r²SCAN gives Mg on the Ga site (MgGa) in Mn2CoGa intermetallic in F-43m (1 in every 8 substituted) (remark: doubtful: the run may have ended in a false, metastable or unconverged electronic or spin state) a cell length a of 5.905 Å, a mean dopant–neighbour distance over the 8 closest atoms of 2.603 Å and a volume change per atom of 0.623 %.

PBEsol+DMFT predicts that Ag on the Zn site (AgZn) (next to 4 Mn and 8 Zn) in MnAuZn6 intermetallic in P4/mmm (4.17% Ag-doped) has a largest lasting magnetic moment of any d shell in the paramagnetic regime of 2.759 μB and a highest instantaneous on-site magnetic moment of the d electrons of 3.014 μB.

HSE predicts that Ga substituting for Mg (site 2 of 2) in Mg3HgS4 in Pmn21 (1 in 12) has a theoretical largest gap near EF of 2.925 eV and a theoretical HOMO-LUMO gap of 0.000 eV.

rSCAN gives a neutral N vacancy (VN) (3-fold site) in AlB4N5 in I-4 (calculated in a cell of 30 atoms) a cell spin magnetic moment of 1 μB and a highest spin magnetic moment among all atomic sites of 0.241 μB.

HSE predicts that Sn on the Al site (SnAl) (next to 4 Al and 8 Pt) in Pt4CuAl3 intermetallic in C2/m (1 in every 12 substituted) has a ΔE_sub of 2.54 eV.

GGA-PBEsol gives MgNiSi in P4/nmm a min. optical phonon freq. at Γ (imag. as negative) of 165.7 1/cm.

r²SCAN+D3(BJ)-ATM predicts that the (101) surface plane of Mg4GaSn intermetallic in P4/mmm (3.8 Å thick) has a γ_surf of 0.71 J/m^2.

PET-OMat-S (machine-learned potential) predicts that the (100) surface plane of Zr4CoPt intermetallic in I422 (6.5 Å thick) has a γ_surf of 1.64 J/m^2.

HSE gives the (100) surface plane of Pb5SSe4 in I4/m (9.6 Å thick) (remark: doubtful: it includes the strain energy of another functional's geometry) a γ_surf of 0.24 J/m^2.

LDA predicts that a neutral Pt vacancy (VPt) in SrPtZn intermetallic in P4/nmm (24-atom cell, chemical potentials of the pure elements) (remark: doubtful: it includes the strain energy of another functional's geometry) has a formation energy E_f of 2.05 eV.

r²SCAN predicts that the (100) surface of β-MoB in Cmcm (4.7 Å film) has a γ_surf of 3.88 J/m^2.

HSE gives the (100) surface plane of gadolinium nickel arsenide GdNi4As2 in P4_2/mnm (3.6 Å thick) a theoretical VBM–CBM gap of 0.00 eV.

HSE predicts that Li substituting for Cu in Ti5Cu in Cmmm (1 in 6) has an electronic DOS in a window of about ±0.4 eV centered on the Fermi energy of 0.951 states/eV per atom.

GGA-PBEsol gives the (100) surface plane of ruthenium copper oxide Ru2CuO6 in P4_2/mnm (9.0 Å thick) a γ_surf of 1.25 J/m^2.

DD-r²SCANH predicts that the nickel tin fluoride NiSnF6 in R-3 has a theoretical largest gap near EF of 8.168 eV, a theoretical HOMO-LUMO gap of 8.168 eV and a highest spin magnetic moment among all atomic sites of 1.852 μB.

N12-SX gives the (110) surface plane of At4Ba4Pb in C2/m (9.6 Å thick) a VBM depth below vacuum of 2.96 eV.

GGA-PBEsol predicts that the (110) surface of HfZr5In4 in P4/mmm (6.6 Å film) has a work function Φ of 3.92 eV.

HSE predicts that a (100) slab of CGe2Mo2Y2 (≈9-Å-thick layer, indices in the ordered crystal's lattice basis) has an electronic DOS in a window of about ±0.2 eV centered on the Fermi energy of 0.369 states/eV per atom.

HSE predicts that Mo2Sn3Te10 in C2/m (remark: doubtful: it includes the strain energy of another functional's geometry) has an enthalpy of formation of -0.06 eV atom⁻¹.

r²SCAN+SOC predicts that Pt in Fm-3m has an electronic DOS in a window of about ±0.2 eV centered on the Fermi energy of 1.592 states/eV per atom and an average electron speed at the Fermi level of 4.080 10⁵ m/s.

SevenNet-l3i5 (machine-learned potential) predicts that Au on the Cu site (AuCu) in La2Cu2Ga intermetallic in C2/m (1 in every 14 substituted) has a ΔE_sub of -1.00 eV.

PET-OMat-S (machine-learned potential) predicts that the magnesium beryllium mercury sulfide MgBeHg4S6 in Cm has a bulk modulus B0 of 56 GPa.

PET-OMat-S+D3(BJ) (machine-learned potential) predicts that HfTiSnS6 in R3 has a min. optical phonon freq. at Γ (imag. as negative) of 46.04 1/cm.

HSE gives the (11-20) surface of Cu2Al in P-3m1 (8.2 Å film) (remark: doubtful) an electronic DOS in a window of about ±0.2 eV centered on the Fermi energy of 0.324 states/eV per atom.